{"formula": "diamond cubic Si", "sg": "Fd-3m", "case": "interstitial Ta, net spin 1 μB at charge 0 and 0 μB at charge -1", "xc": "DD-r²SCAN", "remark": "such values missed their lab check", "vertical luminescence energy for conduction-band electron capture, initial defect charge 0 [eV]": 0.14, "vertical defect-to-conduction-band transition energy, initial charge -1 [eV]": 0.29, "vertical emission energy for recombination of a valence band hole with the defect in charge state -1 [eV]": 0.86, "E_opt (vertical), hole photoionization to the valence band from charge 0 [eV]": 1.01}
{"formula": "monoclinic hafnium dioxide", "sg": "P2_1/c", "case": "Pb_Hf, total magnetization (μB): 1 for q = -1, 0 for q = -2", "xc": "HISS", "remark": "one charge is never the lowest (negative U); the host also self-traps holes; such values missed their lab check", "vertical emission energy for recombination of a valence band hole with the defect in charge state -2 [eV]": 2.55, "E_opt (vertical), hole photoionization to the valence band from charge -1 [eV]": 4.87}
{"formula": "orthorhombic disilicon dinitride oxide", "sg": "Cmc2_1", "case": "Sn_Si, total magnetization (μB): 0 for q = 0, 1 for q = -1", "xc": "DD-r²SCAN", "remark": "one charge is never the lowest (negative U); such values missed their lab check", "vertical luminescence energy for conduction-band electron capture, initial defect charge 0 [eV]": 0.27, "vertical defect-to-conduction-band transition energy, initial charge -1 [eV]": 3.95, "vertical emission energy for recombination of a valence band hole with the defect in charge state -1 [eV]": 4.09, "E_opt (vertical), hole photoionization to the valence band from charge 0 [eV]": 7.78}
{"formula": "beta-trisilicon tetranitride", "case": "Y_Si, total magnetization (μB): 1 for q = 0, 0 for q = -1", "xc": "DD-r²SCAN", "remark": "such values missed their lab check", "vertical luminescence energy for conduction-band electron capture, initial defect charge 0 [eV]": 4.83, "vertical defect-to-conduction-band transition energy, initial charge -1 [eV]": 6.54, "vertical emission energy for recombination of a valence band hole with the defect in charge state -1 [eV]": 0.41, "E_opt (vertical), hole photoionization to the valence band from charge 0 [eV]": 2.12}
{"formula": "wurtzite gallium(III) nitride", "sg": "P6_3mc", "case": "Si_N, total magnetization (μB): 0 for q = +3, 1 for q = +2", "xc": "HISS", "remark": "it has rearranged away from the named sites; one charge is never the lowest (negative U); the same atoms are lower as another defect; such values missed their lab check", "vertical luminescence energy for conduction-band electron capture, initial defect charge +3 [eV]": 1.53, "vertical defect-to-conduction-band transition energy, initial charge +2 [eV]": 2.91, "vertical emission energy for recombination of a valence band hole with the defect in charge state +2 [eV]": 1.15, "E_opt (vertical), hole photoionization to the valence band from charge +3 [eV]": 2.53}
{"formula": "4H-carborundum", "case": "V_Si, quasi-cubic Si site, spin moment 2 μB in charge state -2 and 1 μB in charge state -3", "xc": "HISS", "remark": "such values missed their lab check", "vertical luminescence energy for conduction-band electron capture, initial defect charge -2 [eV]": 0.19, "vertical defect-to-conduction-band transition energy, initial charge -3 [eV]": 1.06, "vertical emission energy for recombination of a valence band hole with the defect in charge state -3 [eV]": 2.63, "E_opt (vertical), hole photoionization to the valence band from charge -2 [eV]": 3.49}
{"formula": "alpha-quartz SiO2", "sg": "P3221", "case": "Hg on Si's site, net spin 1 μB at charge -1 and 0 μB at charge -2, in a metastable form at charge -1", "xc": "HISS", "remark": "such values missed their lab check", "vertical luminescence energy for conduction-band electron capture, initial defect charge -1 [eV]": 3.54, "vertical defect-to-conduction-band transition energy, initial charge -2 [eV]": 5.85, "vertical emission energy for recombination of a valence band hole with the defect in charge state -2 [eV]": 3.12, "E_opt (vertical), hole photoionization to the valence band from charge -1 [eV]": 5.44}
{"formula": "diamond (carbon)", "case": "Fe_C, total magnetization (μB): 1 for q = +1, 0 for q = 0", "xc": "HISS", "remark": "such values missed their lab check", "vertical luminescence energy for conduction-band electron capture, initial defect charge +1 [eV]": 5.32, "vertical defect-to-conduction-band transition energy, initial charge 0 [eV]": 5.45, "vertical emission energy for recombination of a valence band hole with the defect in charge state 0 [eV]": 0.57, "E_opt (vertical), hole photoionization to the valence band from charge +1 [eV]": 0.70}
{"formula": "β-Ga2O3", "sg": "C2/m", "case": "C on O's site, on the O site with 3 Ga neighbours at a mean 1.91 Å, net spin 1 μB at charge +3 and 0 μB at charge +2, in a metastable form at charge +3", "xc": "HSE06 hybrid DFT", "remark": "it has rearranged away from the named sites; one charge is never the lowest (negative U); the host also self-traps holes; such energies were too low in their lab check", "vertical emission energy for recombination of a valence band hole with the defect in charge state +2 [eV]": 0.33, "E_opt (vertical), hole photoionization to the valence band from charge +3 [eV]": 3.11}
{"formula": "monoclinic zirconium oxide", "case": "Re_Zr, total magnetization (μB): 1 for q = +2, 2 for q = +1", "xc": "HISS", "remark": "the host also self-traps holes; such values missed their lab check", "vertical emission energy for recombination of a valence band hole with the defect in charge state +1 [eV]": 1.21, "E_opt (vertical), hole photoionization to the valence band from charge +2 [eV]": 3.38}